Computed values

r²SCAN gives a Ga atom (bonded to 4 O at 1.85 to 1.89 Å) in amorphous InGaZnO<sub>4</sub> (defect-free, quenched sample 1) (remark: such values missed their lab check; a learned potential made the glass) a ⁷¹Ga quadrupole coupling constant (C_Q) of 12.8 MHz and an electric-field-gradient (EFG) asymmetry η of 0.36.